DFT results

According to SevenNet-0 (machine-learned potential), Ta3NbO10 [Pm] has an E_f of -2.75 eV per atom. At the DFT (PBE) level, the (010) facet of orthorhombic WTaGe₂Si₂ [Amm2] (7.0-Å-thick slab) (remark: doubtful: it includes the strain energy of another functional's geometry) shows a specific surface energy of 1.91 J m-2. According to DFT (PBEsol), the (110) facet of tetragonal GeSiO₄ [I4₁md] (8.6-Å-thick slab) has a mean NN distance of 1.768 Å, an extent of the slab's atomic coordinates along the surface normal of 8.368 Å and a shortest interatomic distance of 1.704 Å. At the DFT (PBE) level, the (010) facet of orthorhombic AlInN₂ [Pmc2₁] (11.6-Å-thick slab) shows a specific surface energy of 1.44 J m-2. At the revPBE+D3 level, BiSbSTe2 [R3m] shows an electron effective mass of 0.20 m0. According to rev-vdW-DF2, orthorhombic WSSe [Imm2] has a V/N of 19.5 Å³ per atom. At the DFT (PBEsol) level, trigonal NbTaC [P3m1] shows a lowest optical-branch frequency at the BZ center (negative for an imaginary mode) of 149.8 cm-1. According to DFT (r2SCAN), BaReH9 [P63/mmc] (remark: doubtful: it includes the strain energy of another functional's geometry) has an E_f of -0.35 eV per atom.